Relaxed structures from a DFT study of interstitial N next to interstitial N in AlN (P63mc)

They can include metastable forms, forms that only their symmetry keeps from distorting, and reference structures, such as a clean host or a free molecule. Many lattices were held, and may come from another functional. Learned potentials proposed many of the starting structures, and made any amorphous part.

A supercell with the defect (80 Al and 82 N atoms, charge +1, net moment 1 μB), relaxed in HSE06:
162
Lattice="-12.4285 0 0 6.2142 -5.3817 9.9579 -1.5536 13.4542 0" pbc="T T T"
Al -6.213 1.781 0.008
Al -3.119 1.789 0.004
Al -12.528 1.941 0.037
Al -10.883 4.518 0.007
Al -7.738 4.524 0.009
Al -4.679 4.465 0.015
Al -1.594 4.528 0.005
Al -9.296 7.14 0.014
Al -3.163 7.126 0.017
Al -12.442 7.159 0.009
Al -6.214 7.184 0.013
Al -10.794 9.721 0.016
Al -1.675 9.685 0.015
Al -7.763 9.861 0.011
Al -4.685 9.866 0.01
Al -9.346 12.537 0.004
Al -6.224 12.557 0.011
N -11.128 0.075 0.143
Al -9.218 1.945 0.056
N -10.802 -0.063 1.438
N -12.443 12.03 1.737
N -7.805 -0.899 1.907
N -4.669 -0.892 1.91
N -1.528 -0.893 1.898
N -6.216 1.785 1.903
N -3.109 1.791 1.903
N -0.065 1.949 1.926
N -9.235 1.973 1.94
N -10.881 4.518 1.913
N -7.726 4.542 1.911
N -4.672 4.477 1.915
N -1.599 4.532 1.902
N -9.303 7.153 1.918
N -6.207 7.197 1.919
N -3.149 7.154 1.918
N -0.017 7.156 1.906
N -10.844 9.756 1.91
N -1.606 9.758 1.909
N -7.772 9.868 1.917
N -4.67 9.876 1.916
Al -7.775 0.914 2.504
Al -4.662 0.901 2.495
Al -1.545 0.916 2.497
Al -6.216 3.579 2.494
Al -3.117 3.588 2.494
Al -9.28 3.722 2.52
Al -0.05 3.708 2.518
Al -10.879 6.302 2.503
Al -7.74 6.306 2.523
Al -4.685 6.264 2.519
Al -1.586 6.3 2.507
Al -9.29 8.928 2.519
Al -3.16 8.926 2.521
Al -0.012 8.93 2.504
Al -6.216 8.982 2.514
Al -10.802 11.523 2.513
Al -1.651 11.527 2.516
Al -7.773 11.668 2.494
Al -4.667 11.673 2.489
Al -10.861 1.339 2.584
N -9.331 -1.802 4.385
N -6.225 -1.785 4.394
N -3.11 -1.784 4.391
N -0.01 -1.804 4.388
N -7.778 0.9 4.398
N -4.665 0.901 4.393
N -1.55 0.903 4.392
N 1.548 0.928 4.385
N -9.336 3.615 4.407
N -6.223 3.577 4.387
N -3.107 3.587 4.393
N -0.009 3.619 4.41
N -7.766 6.289 4.432
N -4.68 6.277 4.431
N -1.568 6.29 4.404
N 1.543 6.295 4.4
N -9.322 8.973 4.411
N -6.221 8.974 4.426
N -3.126 8.969 4.414
N -0.011 8.97 4.402
Al -7.779 -0.892 4.983
Al -4.667 -0.89 4.981
Al -1.558 -0.889 4.983
Al 1.543 -0.893 4.962
Al -9.31 1.814 4.999
Al -6.218 1.788 4.986
Al -3.111 1.792 4.979
Al -0.024 1.82 5
Al -7.765 4.476 4.98
Al -4.669 4.464 4.975
Al -1.571 4.499 4.998
Al 1.543 4.509 5.003
Al -9.335 7.183 4.993
Al -6.221 7.186 5.03
Al -3.117 7.178 4.997
Al -0.013 7.178 4.998
Al -7.777 9.88 4.994
Al -4.667 9.882 4.995
Al -1.565 9.856 5.001
Al 1.543 9.858 4.998
N -6.225 -3.568 6.894
N -3.112 -3.567 6.897
N -0.012 -3.591 6.895
N 3.097 -3.586 6.892
N -7.79 -0.891 6.876
N -4.667 -0.89 6.881
N -1.548 -0.89 6.876
N 1.541 -0.897 6.861
N -6.224 1.783 6.888
N -3.107 1.782 6.875
N -0.004 1.804 6.885
N 3.088 1.783 6.879
N -7.781 4.438 6.857
N -4.666 4.448 6.865
N -1.564 4.49 6.893
N 1.543 4.495 6.895
N -9.347 7.186 6.885
N -3.111 7.182 6.892
N -0.013 7.177 6.894
N -6.231 7.178 6.983
Al -7.836 6.223 7.417
Al -4.629 6.235 7.432
Al -6.231 -1.762 7.468
Al -3.105 -1.762 7.47
Al -0.006 -1.794 7.472
Al 3.092 -1.79 7.471
Al -7.785 0.9 7.471
Al -4.663 0.902 7.472
Al -1.552 0.901 7.471
Al 1.537 0.889 7.473
Al -6.224 3.573 7.463
Al -3.102 3.567 7.465
Al -0.009 3.596 7.483
Al 3.079 3.569 7.468
Al -1.56 6.28 7.489
Al 1.536 6.284 7.492
Al -6.222 9.019 7.468
Al -3.122 8.975 7.484
Al -0.009 8.968 7.479
Al 3.101 8.979 7.475
N 4.473 6.02 9.274
N -4.558 6.098 9.309
N -1.58 -4.49 9.392
N 1.548 -4.489 9.375
N 4.672 -4.48 9.378
N -4.647 -4.125 9.41
N -0.01 -1.81 9.375
N 3.094 -1.796 9.374
N -6.253 -1.697 9.362
N -3.086 -1.704 9.366
N -4.662 0.92 9.375
N -1.533 0.906 9.366
N 1.52 0.861 9.371
N 4.631 0.923 9.371
N -3.055 3.523 9.362
N 3.013 3.497 9.361
N -6.227 3.593 9.386
N -0.008 3.59 9.379
N -1.563 6.279 9.389
N 1.538 6.284 9.389
Al -6.272 6.404 9.784
Al 3.122 7.158 9.95
